* Si(100)-(2×1), with one H on each dimer atom, band of the antisymmetric C-H stretch of CH3 bonded to N (one mode per cell) at the reacting site after the step Si-H* + Hf(NEtMe)4 → Si-NEtMe* + HfH(NEtMe)3, 1.2 nm² cell: r2SCAN+rVV10 (remark: not checked against measurements; this method's intensities are noisy on Si and Ge, and weak ones by twofold or more; the product may have lower forms) infrared intensity (per cell, field normal to the surface) 4.7 km/mol